Calculated properties

* amorphous form of InGaZnO$_4$, O atom (bonded to 2 In, 1 Ga and 1 Zn; 3.87 Å from the defect) at interstitial H (charge -1; as a hydroxyl; nearest metals Ga at 2.4 Å, In at 2.6 Å, Ga at 2.7 Å, Zn at 2.8 Å and In at 3.3 Å): r2SCAN meta-GGA (remark: not checked against measurements; a learned potential made the glass; it may ionize in a larger cell; metals trap two of the electrons, and in HSE06 such forms are almost never as stable as charge +1; without the cell's charged background, about 0.2 eV higher per unit of positive charge; with the core hole its sign may differ) O 1s binding energy shift without final-state effects, relative to the O average in the defect-free film 0.29 eV, initial-state contribution to the O 1s binding energy shift, referenced to the same atom with no defect present -0.16 eV
* a-SiCN:H with 39 at.% H (modeled as Si$_{36}$N$_{22}$C$_{28}$H$_{54}$), one Xe atom, at one cell's lowest site, centred 2.06 Å from the nearest atom of the undisturbed glass, closest contact Xe to H 2.90 Å: PBE0-D3(BJ) on r2SCAN+rVV10 geometries (remark: not checked against measurements; the glass is a bond-switching model) solution energy (relative to the free gas, negative if bound) -0.14 eV
* AlH3I* + TiI3* → TiHI3* + AlH2I* step on the (110) surface of Al3Ti with Al termination: r2SCAN+rVV10//rev-vdW-DF2 (remark: this method puts whole depositions too far uphill) reaction energy for separately adsorbed reactants and products -0.30 eV
* amorphous Si$_3$N$_4$ film surface with NH$_2$ and NH site densities of 4.3 and 4.3 nm⁻², respectively, reaction N-H* + Ru(EtCp)2 → N-Ru(EtCp)* + EtCpH (Ru(EtCp)2 = bis(ethylcyclopentadienyl)ruthenium) at a full inhibitor layer of HCOOH (bound by HCOOH + NH2* → CHO2* + NH3; 4.3 per nm²), less one molecule per cell,, 1.16 nm² cell: HSE06-D3(BJ)//r2SCAN+rVV10 (remark: not checked against measurements; an unconfirmed saddle; its edge-sharing tetrahedra may be unusually reactive; one patch of a glass that a learned potential made; the slab has a lower form) transition-state level, with the zero of energy at the separated reactants 1.99 eV, inhibitor-induced shift in transition-state energy (inhibited minus uninhibited surface, each at its best site) 0.31 eV
* solid C5H10Ge (SMILES C#[C][Ge]([CH3])([CH3])[CH3]), molecular crystal, space group P21, 6 formula units per primitive cell, hypothetical packing copied from the Si analogue: r2SCAN+rVV10//rev-vdW-DF2 (remark: the same calculation in rev-vdW-DF2 missed its lab check on differences between like compounds) ΔE$_{sub}$ (static, no vibrations) 55.0 kJ/mol, approximate solid-to-gas enthalpy change at 298 K (static energy change − 2RT) 50.0 kJ/mol
* single adatom of Ru on Co(0001) with one quarter of its top-layer sites taken by Bi: transition-state theory on r2SCAN+rVV10 with RPBE's prefactor (remark: not checked against measurements; the search for paths was incomplete; the adatom is metastable, as it's lower once it enters or rearranges the surface; the added element's arrangement is assumed) k$_{hop}$ per path along the easiest direction (T = 25 °C) 2600 s⁻¹, k$_{hop}$ per path along the easiest direction (T = 100 °C) 160000 s⁻¹, k$_{hop}$ per path along the easiest direction (T = 250 °C) 1.7e+07 s⁻¹, k$_{hop}$ per path along the easiest direction (T = 400 °C) 2.3e+08 s⁻¹
* CHNC(CH$_3$)NC/Ni(111) adsorption system: rev-vdW-DF2 net Bader charge of the adsorbate -0.74 e, work-function difference between the surface with and without the adsorbate, one adsorbate per 0.85 nm² -0.89 eV, highest harmonic vibrational frequency of the adsorbate 3064 1/cm
* Mg5 Tl2 (space group Ibam), r2SCAN structure, axes c < a < b: LAK G/A (ballistic) across (001) 0.468 ×10¹⁵ S/m², G/A (ballistic) across (100) 0.440 ×10¹⁵ S/m², G/A (ballistic) across (010) 0.476 ×10¹⁵ S/m², G/A (ballistic) across (110) 0.465 ×10¹⁵ S/m², G/A (ballistic) across (101) 0.474 ×10¹⁵ S/m², G/A (ballistic) across (011) 0.469 ×10¹⁵ S/m²
* T-phase (P4mm) PbTiO$_3$ (001) layer between two grounded Pt (001) contacts, 17 cation planes thick, ending in PbO, fcc Pt strained to fit the film, abrupt single-domain model, with Sr in place of all the outermost cations at its top interface, polarized away from the top interface, at the interface that the polarization points toward: r2SCAN+rVV10 (remark: not checked against measurements) areal number density of film Pb to electrode Pt contacts 6.6 per nm², shortest Pb(film)–Pt(electrode) distance 2.67 Å, avg. contact length, film Pb to electrode Pt 2.67 Å
* Al(N(CH3)2)2(Me-amd) adsorbed on Al/Co-terminated CoAl(110), Me-amd: N,N'-dimethylacetamidinate: detailed balance with unit sticking on r2SCAN+rVV10//rev-vdW-DF2 (remark: the same calculation in rev-vdW-DF2 missed its lab check on binding energies; the slab's lower magnetic state isn't used) common logarithm of the desorption rate coefficient k$_{des}$ in s⁻¹ at 200 °C -3.3, common logarithm of the desorption rate coefficient k$_{des}$ in s⁻¹ at 300 °C 1.2, common logarithm of the desorption rate coefficient k$_{des}$ in s⁻¹ at 400 °C 4.3
* B2 Co3 Zr1 (space group P6/mmm), r2SCAN structure: HSE06 hybrid DFT (remark: the lattice has imaginary phonons at 295 K in one or more functionals) G/A (ballistic) across (0001) 0.906 ×10¹⁵ S/m², G/A (ballistic) across (10$\bar{1}$0) 0.320 ×10¹⁵ S/m², G/A (ballistic) across (11$\bar{2}$0) 0.318 ×10¹⁵ S/m², G/A (ballistic) across (10$\bar{1}$1) 0.781 ×10¹⁵ S/m²
* low-cristobalite SiO$_2$(101) carrying 4.9 single silanol (≡Si–OH) sites per nm², etch step (*O)SiF3 + PF3(g) → *OPF2 + SiF4(g) (PF3 breaking the last Si-O back bond; once the site has reacted with 2 HF), 1.63 nm² cell: r2SCAN+rVV10 zero-point contribution to ΔE$_{rxn}$ from separated reactants to separated products 0.00 eV